Calculated properties

The (112̄0) surface of Hg₂Zn₃S₅ (space group R3m, #160) (film thickness 7.8 Å) was studied in DFT-LDA, where its conduction band minimum below the vacuum level equals 4.50 eV.

Within DFT (PBEsol), a slab model of the (100) surface of RuCoGeSi (≈14-Å-thick layer with the outermost Ge substituted by Pd, indices in the ordered crystal's lattice basis) is found to have a magnetic moment of 0.26 μB per atom.

The (0001) surface of Sc2O3 (space group P-3m1) (16.7 Å film) was studied in DFT (PBEsol), where its surface energy per unit area equals 0.61 J/m².

Within DFT (PBE), an Al_Pb center in SnPbSTe (space group R3m, #160) (1/7 substitution) is found to have a lattice constant a of 4.430 Å, a c lattice constant of 21.07 Å, an average nearest-neighbor distance at the 3-coordinate dopant site of 2.402 Å and a ΔV/V (per-atom volumes) of -2.736 %.